Calculated properties

crystal & space group & experimental value & theory & remark & computed VBM–CBM gap [eV] \\
\hline
Hf4BiN2 & R-3m & - & HSE06+D3 & - & 0.0 \\
BeSnP2 & I-42d & - & DFT (r2SCAN) & - & 1.2 \\
TiNb2O3 & P4/mmm & - & hybrid DFT (HSE06) & - & 0.0 \\
chalcopyrite SnBeAs2 & No. 122 & - & hybrid DFT (HSE06) & - & 1.3 \\
Zn7Be2As6 & No. 2 & - & DFT (r2SCAN) & - & 0.6 \\
SnGa2ZnN4 & No. 111 & - & hybrid DFT (HSE06) & - & 1.9 \\
Tl4PbO3 & Cm & - & rev-vdW-DF2 & - & 0.2 \\
RaSiO3 & No. 62 & - & DD-r2SCANH with spin-orbit coupling & - & 7.3 \\
GaCsSi7Te12 & No. 1 & - & DFT (PBEsol) & - & 1.7 \\
BaNd2PdO5 & P4/mbm & - & an optimally tuned hybrid & 4f levels left out & 4.5 \\
Ta10Ga5GeC2 & P1 & - & DFT (r2SCAN) & - & 0.0 \\
WTl4O5 & No. 79 & - & r2SCAN+rVV10 & - & 2.1 \\
Hg2GeSe4 & No. 111 & Hg2GeSe4 (low-temperature tetragonal, I-4): band gap 1.17 eV & DD-RSH-CAM with spin-orbit coupling & - & 1.3 \\
TbBeGeH & P4/nmm & - & DFT (r2SCAN) & 4f levels left out & 0.0 \\
SiSF8 & No. 160 & - & HSE06+D3 & - & 7.2 \\
MgZn2Sb3 & P21/c & - & DFT (r2SCAN) & - & 0.6 \\